DFT-LDA predicts that a sheet of MoSSe in P63mc (1 layer) (remark: doubtful) has an ionization energy of 5.36 eV.
WC predicts that a sheet of In2AlGaSe2Te2 has an ionization energy of 5.03 eV.